Calculated properties

compound; system; method; remark; result
amorphous Si3N4 with 4.3 NH2 and 4.3 NH per nm²; "tetrakis(dimethylamido)titanium adsorbed on a full inhibitor layer of acetic acid (bound by AcOH + NH2* → C2H3O2* + NH3; 4.3 per nm²), 1.16 nm² cell"; transition-state theory on rev-vdW-DF2//r2SCAN+rVV10; "not checked against measurements; one patch of a glass that a learned potential made; the slab has a lower form; with estimated vibrations"; "Arrhenius parameter Ea of molecular desorption at 250 °C 0.61 eV; log10 k_des (k_des in s⁻¹) for desorption of the intact molecule at 150 °C 11.5; log10 k_des (k_des in s⁻¹) for desorption of the intact molecule at 250 °C 12.9"
amorphous HfO2 with 6.7 OH per nm²; "bis(cyclopentadienyl)dimethylhafnium adsorbed on a full inhibitor layer of acetic acid (bound by AcOH + OH* → C2H3O2* + H2O; 6.7 per nm²), less one molecule per cell,, 1.19 nm² cell"; transition-state theory on HSE06-D3(BJ)//r2SCAN+rVV10; "not checked against measurements; one patch of a glass that a learned potential made; with estimated vibrations"; "Arrhenius parameter Ea of molecular desorption at 250 °C 0.66 eV; log10 k_des (k_des in s⁻¹) for desorption of the intact molecule at 150 °C 9.9; log10 k_des (k_des in s⁻¹) for desorption of the intact molecule at 250 °C 11.5; log10 k_des (k_des in s⁻¹) for desorption of the intact molecule at 350 °C 12.5"